Calculated properties

Crystal; Case; Theory; Remark; Result
CH3CH(CH2)NC(CH3)NCH(CH3)CH3 adsorbate on the Al/Co-terminated CoAl(110) facet; -; optB88-vdW//rev-vdW-DF2; the same calculation in rev-vdW-DF2 missed its lab check; E_f [CH4(g)/NH3(g)/H2(g) reference] 5.10 eV
SiCl2SiCl3 adsorbed on Si-terminated NiSi2(111); -; r2SCAN+rVV10//rev-vdW-DF2; the same calculation in rev-vdW-DF2 missed its lab check; E_f [HCl(g)/SiH4(g)/H2(g) reference] -5.18 eV
CH2CHCHC on Ru(0001); -; r2SCAN+rVV10//rev-vdW-DF2; the same calculation in rev-vdW-DF2 missed its lab check; E_f (vs. CH4(g), H2(g)) 3.17 eV
(CH3)3CN adsorbed on Si-terminated t-WSi2(112); -; optB88-vdW//rev-vdW-DF2; the same calculation in rev-vdW-DF2 missed its lab check; E_f [CH4(g)/NH3(g)/H2(g) reference] 1.64 eV
oxygen interstitial defect in amorphous In-Ga-Zn oxide of metal composition In:Ga:Zn = 4:1:1; at a site where it rests at charge 0 as a peroxide ion, with O bonded to In at 2.12 Å, Ga at 2.18 Å, and O bonded to Zn at 1.97 Å, In at 2.12 Å, Fermi level at the conduction band minimum, against ½O2; HISS; "a learned potential made the glass; not checked against measurements, and a related check on crystals missed; one site in one model; includes a lasting rearrangement of the glass"; "defect formation energy E^f[X^q] for q = 0 0.87 eV; defect formation energy E^f[X^q] for q = -2 -2.29 eV"
B* on Si-terminated NbSi2(10-12) (* = surface-bound atom); -; r2SCAN+rVV10//rev-vdW-DF2; the same calculation in rev-vdW-DF2 missed its lab check; E_f (vs. BH3(g), H2(g)) -1.17 eV
CH3C(CH3)CH3 on N-terminated ε-TaN(10-11); -; optB88-vdW//rev-vdW-DF2; the same calculation in rev-vdW-DF2 missed its lab check; E_f (vs. CH4(g), H2(g)) 1.55 eV
O vacancy in the near-interface region of SiO2 on polar-face GaN; 1.8 Å into the amorphous SiO2 from interface 2, the N face, (000-1), of GaN against SiO2, at a site bonded to 1 Ga + 1 Si, Fermi level at the VBM of GaN, against O2 molecules; HSE06; "one site in one model; not checked against measurements"; E^f (q = 0) 3.88 eV
CH2CHCHC adsorbed on the Al-terminated Al3Ti(110) surface; -; rev-vdW-DF2; this method missed its lab check; E_f (vs. CH4(g), H2(g)) 4.29 eV
CH3CH2CHC adsorbed on Co/Si-terminated CoSi(100); -; optB88-vdW//rev-vdW-DF2; the same calculation in rev-vdW-DF2 missed its lab check; E_f (vs. CH4(g), H2(g)) 3.36 eV
fluorine substituting for oxygen in amorphous indium gallium oxide with In:Ga = 1:1; O site, originally CN = 3 with r(O–Ga) = 1.90, 1.92 Å and r(O–In) = 2.24 Å, E_C − E_F = 0, w.r.t. ½F2 and ½O2; HSE06 (relaxed in HSE06); "a learned potential made the glass; not checked against measurements; one site in one model; may include the glass's own relaxation"; "defect formation energy E^f[X^q] for q = +1 -0.77 eV; defect formation energy E^f[X^q] for q = -1 0.53 eV"
interstitial molecular O2 in amorphous gallium zinc oxide (Ga:Zn = 1:5); at a site beside a void where it rests at charge 0 as a triplet O2 molecule, with O bonded to Zn at 2.29 Å, and O bonded to Zn at 2.44 Å, Fermi level at the conduction band minimum, against O2 gas; DD-PBE0; "a learned potential made the glass; not checked against measurements, and a related check on crystals missed; without dispersion; one site in one model; includes a lasting rearrangement of the glass"; defect formation energy E^f[X^q] for q = -2 -1.11 eV